Computed values

interface between PdCu and 3C-SiC(110); r2SCAN; energy per unit interface area 0.93 J m-2
Cu6Sn5(100)/NaBr(110) interface; r2SCAN+rVV10 (remark: this method failed a lab check: work of separation); ideal work of separation 0.44 J m-2